First-principles data

## underdense amorphous InGaZnO<sub>4</sub> of density 4.75 g/cm³, O atom (bonded to 2 Ga and 1 Zn at 1.86 to 1.94 Å), quenched structure 7, no defects
r2SCAN results
remark: such values missed their lab check; a learned potential made the glass
nuclear quadrupole coupling constant C_Q of ¹⁷O: 5.81 MHz
η<sub>Q</sub>: 0.84